K3RhV2O8 (P-3m1) by DFT (r2SCAN) -> average net Bader charge per K atom 0.86 e, average net Bader charge per Rh atom 1.57 e, average net Bader charge per V atom 2.21 e, average net Bader charge per O atom -1.07 e
Sr2MgIn3 (Cm) by DFT (r2SCAN) -> average net Bader charge per Sr atom 1.32 e, average net Bader charge per Mg atom 1.18 e, average net Bader charge per In atom -1.27 e
RuIr2Sn7 (Fmm2) by DFT (r2SCAN) -> average net Bader charge per Ru atom -0.81 e, average net Bader charge per Ir atom -1.29 e, average net Bader charge per Sn atom 0.49 e
Pd3Se8 (R-3) by DFT (r2SCAN) -> average net Bader charge per Pd atom 0.24 e, average net Bader charge per Se atom -0.09 e
HoOs2Si2 (I4/mmm) by DFT (r2SCAN) -> average net Bader charge per Ho atom 1.73 e, average net Bader charge per Os atom -1.56 e, average net Bader charge per Si atom 0.70 e
SrAu2ZnGe (Imm2) by DFT (r2SCAN) -> average net Bader charge per Sr atom 1.47 e, average net Bader charge per Au atom -0.77 e, average net Bader charge per Zn atom 0.24 e, average net Bader charge per Ge atom -0.17 e
Ba2CaH6 (P-3m1) by DFT (r2SCAN) -> average net Bader charge per Ba atom 1.44 e, average net Bader charge per Ca atom 1.48 e, average net Bader charge per H atom -0.73 e
RbPb2Br5 (I4/mcm) by r²SCAN+rVV10 -> average net Bader charge per Rb atom 0.85 e, average net Bader charge per Pb atom 1.20 e, average net Bader charge per Br atom -0.65 e
BaCu3As2 (C2/m) by DFT (r2SCAN) -> average net Bader charge per Ba atom 1.30 e, average net Bader charge per Cu atom 0.14 e, average net Bader charge per As atom -0.87 e
RhGeTe3 (R-3) by r²SCAN+rVV10 -> average net Bader charge per Rh atom -0.13 e, average net Bader charge per Ge atom 0.21 e, average net Bader charge per Te atom -0.03 e
LiSrGaP2 (C2/m) by DFT (r2SCAN) -> average net Bader charge per Li atom 0.86 e, average net Bader charge per Sr atom 1.46 e, average net Bader charge per Ga atom 0.78 e, average net Bader charge per P atom -1.55 e
Fr4Sr3F10 (I4/mmm) by DFT (r2SCAN) -> average net Bader charge per Fr atom 0.92 e, average net Bader charge per Sr atom 1.69 e, average net Bader charge per F atom -0.88 e
BaGa2Sb2 (R-3m) by r²SCAN+rVV10 -> average net Bader charge per Ba atom 1.25 e, average net Bader charge per Ga atom 0.28 e, average net Bader charge per Sb atom -0.91 e
Tl3ScPu2Te6 (C2/m) by r²SCAN+rVV10 -> average net Bader charge per Tl atom 0.48 e, average net Bader charge per Sc atom 1.70 e, average net Bader charge per Pu atom 1.57 e, average net Bader charge per Te atom -1.05 e
BaPuO2(TeO3)2 (C2/m) by r²SCAN+rVV10 -> average net Bader charge per Ba atom 1.67 e, average net Bader charge per Pu atom 2.74 e, average net Bader charge per Te atom 2.36 e, average net Bader charge per O atom -1.14 e
RaGdCuTe3 (Cmcm) by r²SCAN+rVV10 -> average net Bader charge per Ra atom 1.45 e, average net Bader charge per Gd atom 1.74 e, average net Bader charge per Cu atom 0.17 e, average net Bader charge per Te atom -1.12 e
CuHgSI (Pna2_1) by r²SCAN+rVV10 -> average net Bader charge per Cu atom 0.48 e, average net Bader charge per Hg atom 0.52 e, average net Bader charge per S atom -0.57 e, average net Bader charge per I atom -0.43 e
half-Heusler TiNiSi by DFT (r2SCAN) -> average net Bader charge per Ti atom 1.48 e, average net Bader charge per Ni atom -1.13 e, average net Bader charge per Si atom -0.35 e
BaCa3Ga2 (Cmmm) by DFT (r2SCAN) -> average net Bader charge per Ba atom 0.83 e, average net Bader charge per Ca atom 1.18 e, average net Bader charge per Ga atom -2.18 e
ScNb5C6 (C2/m) by DFT (r2SCAN) -> average net Bader charge per Sc atom 1.71 e, average net Bader charge per Nb atom 1.87 e, average net Bader charge per C atom -1.84 e
Y3FeAlS7 (P6_3) by DFT (r2SCAN) -> average net Bader charge per Y atom 2.06 e, average net Bader charge per Fe atom 1.07 e, average net Bader charge per Al atom 2.36 e, average net Bader charge per S atom -1.37 e
Pd2Pt2Au3 (C2/m) by DFT (r2SCAN) -> average net Bader charge per Pd atom 0.12 e, average net Bader charge per Pt atom -0.10 e, average net Bader charge per Au atom -0.02 e
Ba3ZnIn4 (Pmmn) by DFT (r2SCAN) -> average net Bader charge per Ba atom 1.18 e, average net Bader charge per Zn atom -0.49 e, average net Bader charge per In atom -0.77 e
Zr5Zn (Cmmm) by DFT (r2SCAN) -> average net Bader charge per Zr atom 0.26 e, average net Bader charge per Zn atom -1.32 e